Calculated properties

## PdCoO2 on GaAs(110)
r2SCAN with HSE06 band edges results
remark: this method failed a lab check: a barrier's change between two contacts on one III–V crystal; this method failed a lab check: a barrier's change between two nitrides or other such compounds on Si or Ge
Schottky barrier Φ_n: 0.246 eV
Schottky barrier Φ_p: 0.980 eV

## Fm-3m LaS(100) on P63/mmc MgMoN2(10-12)
r2SCAN+rVV10 with HSE06 band edges results
remark: this method failed a lab check: a barrier's change between two metals on one substrate
Schottky barrier Φ_n: 1.15 eV
Schottky barrier Φ_p: 0.129 eV